Calculated properties

rhombohedral AlInO3 in R3m, no. 160; DFT (PBEsol); calculated smallest direct gap: 2.396 eV